Fe2CoNiB4 in Amm2 by PET-OMat-S (machine-learned potential) => enthalpy of formation -0.33 eV/atom
Ca3SnO5 in I4/mcm by DFT (r2SCAN) => enthalpy of formation -2.55 eV/atom
Cs2SCl4Br2 in I4/mmm by SCAN (remark: doubtful: it includes the strain energy of another functional's geometry) => enthalpy of formation -1.19 eV/atom
Ag4CuCl5 in R3m by vdW-DF-C09 (remark: doubtful: it includes the strain energy of another functional's geometry) => enthalpy of formation -0.45 eV/atom
CaAg6Ge2 in P4/mmm by r²SCAN-L => enthalpy of formation -0.14 eV/atom
SnGe3Se3Te in Pm by rev-vdW-DF2 => enthalpy of formation -0.22 eV/atom
MgCo2Pd9 in I4/mmm by DFT-PBEsol => enthalpy of formation -0.10 eV/atom
ZrTa3O6 in R-3 by hybrid DFT (HSE06) => enthalpy of formation -2.80 eV/atom
Nb2NiAs in P21/m by hybrid DFT (HSE06) => enthalpy of formation -0.60 eV/atom
MgMoN2 in P-6m2 by PET-OMAD-S (machine-learned potential) => enthalpy of formation -0.61 eV/atom
ordered Cs0.5Rb1.5S in P-4m2 by DFT-PBEsol => enthalpy of formation -1.05 eV/atom
PbCd3SeTe3 in R3m by hybrid DFT (HSE06) (remark: doubtful: it includes the strain energy of another functional's geometry) => enthalpy of formation -0.53 eV/atom